Computed values

crystal & space group & system & theory & remark & result \\
\hline
w-AlN & - & boron–vacancy complex (BAl–VN), spin state with total moment 1 μB for defect charge -2 and 0 μB for defect charge -3, metastable form of the defect at charge -2 & DD-r2SCAN & it has rearranged away from the named sites; one charge is never the lowest (negative U); the same atoms are lower as another defect & (-2/-3) level relative to the valence band maximum 5.58 eV; (-2/-3) level's depth below the conduction band minimum 1.07 eV \\
freestanding HfO2 membrane with (010) faces and 6 cation layers, derived from the polar oIII polymorph (Pca2_1) & - & polar c axis, coverage of 4 H2O per 26 Å² on each face & r2SCAN+rVV10 & not checked against measurements; the bare film is only metastable; some molecules are loosely bound and turn easily; sensitive to the arrangement of H & change in ionization potential relative to the bare film (from the bulk VBM, averaged over both surfaces) 0.00 eV \\
O vacancy with added N near the amorphous HfO2/amorphous In3GaZn2O8 interface & - & d_int = 0.5 Å (in a-In3GaZn2O8, from interface #1) & DFT-HSE06 & one site in one model; a metastable level; the glass itself may hold the carrier; the defect moves or rebonds away from this site; includes a wider rearrangement of the stack; this method missed its lab check & thermodynamic transition level ε(+3/+2) relative to the valence band maximum of amorphous In3GaZn2O8 1.65 eV \\
ordered Ga0.75Al0.25P & P-43m, #215 & zirconium-on-gallium substitution (ZrGa), ordered phase of the alloy & r2SCAN with HSE06 band edges & such peaks were too low in GaN; this method missed its lab check on levels & Eem (radiative h⁺ capture, initial charge 0) 1.32 eV \\
reaction 3 Ni(s) + SiH4(g) → Ni3Si(s) + 2 H2(g) & - & - & RPBE//rev-vdW-DF2 & not checked against measurements & ΔEel for the reaction -1.72 eV; reaction free energy at 200 °C with each gas at 1 bar -2.25 eV; reaction free energy at 300 °C with each gas at 1 bar -2.35 eV; reaction free energy at 400 °C with each gas at 1 bar -2.46 eV \\
alpha-Al2O3 & R-3c, #167 & chlorine–germanium complex (ClO–GeAl), charge +1, spin 1/2, about C1 symmetry, nucleus: O with 3 Al at 1.86 to 1.98 Å and 1 Ge at 1.95 Å, 1.95 Å from the atom with the most spin & r2SCAN on HSE06 geometries & this charge is never the stable one; in a test radical the isotropic part was over 25% off the all-electron value & isotropic hyperfine interaction with the oxygen-17 nucleus -114 MHz; ¹⁷O dipolar hyperfine coupling T (A∥ = a_iso + 2T) -19.8 MHz \\
the aqueous cleavage of the Si-N bond of Si(NH2)2-NH in the ring Si(NH2)2NH(SiH2NH)3 (a cluster model of silicon nitride) by water & - & 3 further explicit waters, in pure water, associative path & LC-ωPBE-D3(BJ)/SMD//B3LYP-D4 & this method missed its lab check; ωB97M-V's Si-N barriers are far below those from measured etch rates & Gibbs energy of activation at 25 °C taken as the largest increase from the reactants or any preceding minimum 79.2 kJ mol⁻¹; log10(k_Eyring/s⁻¹) per bond at 25 °C in pure water -1.1 \\
Cu solute atom at the [1-10]-axis Σ3 symmetric tilt CSL boundary on the (111) plane of bcc Ta & - & substitutional at the most open Ta site, one solute per 0.76 nm² & DFT-r2SCAN & this method missed its lab check & energy of the segregated solute minus that of the solute on a substitutional site in bulk Ta 0.82 eV \\
Mg/Hf co-doped rocksalt Al0.67Sc0.33N with 4.17% Mg and 4.17% Hf on the cation sites & - & σ = 0, single SQS configuration, Al28Sc16Hf2Mg2N48 & r2SCAN+rVV10 & not checked against measurements & a-axis lattice parameter 4.249 Å \\
Pt on Ru's site in amorphous Ru50Ta50 & - & mean over sites & DFT-r2SCAN & not checked against measurements; a learned potential made the glass; only 2 sites gave a value; sites were chosen for an easy hop of the host's atom & binding energy with an adjacent ruthenium vacancy, positive when binding is favorable 0.15 eV; Em into a neighbouring V_Ru 0.77 eV \\
fluorinated (111) facet of bixbyite-structured Y2O3 carrying 3.1 bridging fluorine atoms per square nanometer, after taking up 2.1 HF per square nanometer & - & 1.94 nm² supercell & HSE06//r2SCAN+rVV10 & - & vacuum potential energy step change from the unmodified surface, relative to the deep-slab potential -0.73 eV \\
amorphous indium-zinc oxide (1:3 In:Zn) & - & O atom (neighbours Zn at 2.00 Å (which has 3 O), Zn at 2.04 Å (4 O), In at 2.12 Å (5 O), In at 2.17 Å (6 O); 2.07 Å from the defect) at an O vacancy holding one H (charge +1; as H on metal; the missing O was bonded to 3 In and 1 Zn; nearest metals In at 2.0 Å, In at 2.3 Å, Zn at 2.6 Å, In at 2.7 Å and In at 3.6 Å) & DFT-r2SCAN & not checked against measurements; a learned potential made the glass; without the cell's charged background, about 0.2 eV higher per unit of positive charge; with the core hole its sign may differ & initial-state chemical shift of the O 1s binding energy from its mean in the defect-free film 0.27 eV; defect-induced initial-state shift in the O 1s binding energy of the same atom 0.52 eV \\
single aluminum vacancy near the interface of fully strained Al0.25Ga0.75N on (0001)-oriented GaN & - & in Al0.25Ga0.75N, 1.6 Å from interface 1 (GaN (0001), Ga face, against Al0.25Ga0.75N), 4 N first neighbours & DFT-HSE06 & one site in one model; this method missed its lab check & vertical CTL from q = -1 to q = -2 with respect to the GaN VBM 2.38 eV; lattice relaxation energy following the vertical -1 → -2 transition 0.60 eV; vertical CTL from q = -2 to q = -1 with respect to the GaN VBM 1.28 eV; lattice relaxation energy following the vertical -2 → -1 transition 0.51 eV; total mass-weighted displacement, -1/-2 1.5 amu^½ Å \\
amorphous In-Ga oxide (In:Ga = 3:1) & - & In atom (neighbours O at 2.09, 2.09, 2.15, 2.17 and 2.19 Å; H at 1.92 Å; nearest metal In at 3.02 Å; 1.92 Å from the defect) at interstitial H (charge -1; as H on metal; nearest metals In at 1.9 Å, In at 1.9 Å, In at 2.4 Å, In at 3.1 Å and In at 3.2 Å) & HSE06 on r2SCAN geometries & such values missed their lab check, which had only other elements; a learned potential made the glass; usually not the lowest form at this charge & ¹¹⁵In NMR quadrupolar coupling parameter C_Q -152 MHz; ηQ 0.48 \\
rhombohedral Sb2Te3 & - & strontium-on-antimony substitution (SrSb) & DD-RSH-CAM & this method missed its lab check & maximum stable charge state, q_max 0.00 e; lowest stable charge state q -1 e \\
elementary step CH3CH2I* → C2H5* + I* over Mo(110) in the presence of 1.7 adsorbed PhEt molecules per nm² & - & 1.75 nm² cell, PhEt: ethylbenzene & harmonic transition-state theory on rev-vdW-DF2 & this method missed its lab check on clean surfaces' barriers; a structure isn't fully relaxed; the search may have missed a lower arrangement of the layer & base-10 logarithm of the forward reaction rate constant in s⁻¹ at 200 °C 10.5; base-10 logarithm of the forward reaction rate constant in s⁻¹ at 300 °C 11.0; base-10 logarithm of the forward reaction rate constant in s⁻¹ at 400 °C 11.4; log10 of the reverse rate coefficient in s⁻¹ per surface site at 300 °C, for unit coverages of the reacting species -6.5 \\